| Crystal | Space group | Method | Result |
|---|---|---|---|
| Ca₂CuAuSb₂ | Pm | DFT (r2SCAN) | heat of formation -0.81 eV per atom |
| LaMnCrO₆ | P3̄1c | r2SCAN+U | main component Vzz of the EFG tensor at La -6.65 ×10²¹ V/m²; η of the EFG at La 0.00; magnitude of the La quadrupole coupling constant 33.1 MHz; maximum lanthanum nuclear quadrupole resonance (NQR) frequency 7.10 MHz; main component Vzz of the EFG tensor at Mn 0.23 ×10²¹ V/m²; η of the EFG at Mn 0.00 |
| CoRh₂IrO₈ | P2/m | r2SCAN+U | reflectance at 450 nm 31 %; reflectance at 550 nm 30 %; reflectance at 633 nm 23 %; reflectance at 650 nm 22 % |
| Ba₄ZnBi₈ | Pmm2 | r2SCAN+rVV10 | 5p-projected electron count per Ba site in the occupied bands 6.0; centroid of the occupied Ba 5p PDOS (EF = 0) -13.99 eV; 3d-projected electron count per Zn site in the occupied bands 10; centroid of the occupied Zn 3d PDOS (EF = 0) -7.82 eV; 6s-projected electron count per Bi site in the occupied bands 1.9; centroid of the occupied Bi 6s PDOS (EF = 0) -10.76 eV |